* omega-Ti: DFT (r2SCAN) DOS within ~0.4 eV of EF 1.022 states/eV per atom
* tetragonal Zr2N (P42/mnm): DFT (PBEsol) DOS within ~0.4 eV of EF 0.512 states/eV per atom
* orthorhombic WMo3 (Cmmm): DFT (LDA) DOS within ~0.4 eV of EF 0.624 states/eV per atom
* trigonal TaSi4C5 (P3m1), neutral oxygen interstitial defect, cell size N_atoms = 40: GFN1-xTB (tight binding) DOS within ~0.4 eV of EF 0.246 states/eV per atom
* gamma-MoC (P-6m2): DFT (PBEsol) DOS within ~0.4 eV of EF 0.224 states/eV per atom
* orthorhombic Pd6Au3In2Bi (Fmmm): DFT (PBE) DOS within ~0.4 eV of EF 0.379 states/eV per atom
* rhombohedral NbTi3C4 (R-3m): DFT (PBEsol) DOS within ~0.4 eV of EF 0.240 states/eV per atom
* rhombohedral VCo2Ni (R-3m): DFT (r2SCAN) (remark: doubtful) DOS within ~0.4 eV of EF 0.621 states/eV per atom, spin polarization ratio near the Fermi energy -52.03 %, largest local spin magnetic moment μ_spin 1.119 Bohr magnetons
* orthorhombic HfZr5N6 (Pmmm), carbon-for-nitrogen substitution (site 4 of 4), site fraction 1/12: DFT (PBE) DOS within ~0.4 eV of EF 0.297 states/eV per atom
* B2 TaW, neutral tantalum antisite on the tungsten site, cell size N_atoms = 32: BLYP DOS within ~0.4 eV of EF 0.746 states/eV per atom
* orthorhombic ScMn2S3 (Immm): DFT (LDA) DOS within ~0.4 eV of EF 0.479 states/eV per atom, spin polarization ratio near the Fermi energy -37.48 %, largest local spin magnetic moment μ_spin 4.117 Bohr magnetons
* Ti6CN5 (C2/m), O substituting for N (site 3 of 3), 10% O: DFT (PBEsol) DOS within ~0.4 eV of EF 0.381 states/eV per atom
* Cr2Tl (I4/mmm), neutral Tl-on-Cr antisite, 27-atom cell: DFT (PBEsol) DOS within ~0.4 eV of EF 0.935 states/eV per atom
* orthorhombic TiNbO4 (Cmmm): MS2 (remark: doubtful) DOS within ~0.4 eV of EF 0.440 states/eV per atom
* rhombohedral TaS2 (R-3m), phosphorus-for-sulfur substitution (site 1 of 2), site fraction 1/16: PBE+D3(BJ) DOS within ~0.4 eV of EF 0.432 states/eV per atom
* Y2CH2 (P-3m1), N substituting for C, 1 in 6: DFT (r2SCAN) DOS within ~0.4 eV of EF 0.140 states/eV per atom